DFT results

1. Si(001)-2×1 with adsorbed H on all spectator sites, band of the symmetric C-H stretch of CH3 bonded to Si (one mode per cell) at the reacting site after the step SiH3CH3(g) → SiH2CH3* + H* (at the two atoms of one dimer (bare Ge and bare Ge)), 2.4 nm² surface cell: PBEsol (remark: not checked against measurements; the product may have lower forms; rough, from few k-points) infrared intensity (per cell, summed over both in-plane directions) 0.8 km/mol